NbGe in P213, dilute Pb solute / DFT (r2SCAN) / enthalpy of solution of Pb: 1.63 eV / Pb dissolution enthalpy under solute-saturated conditions: 1.63 eV / ΔV per Pb atom: 8.7 Å³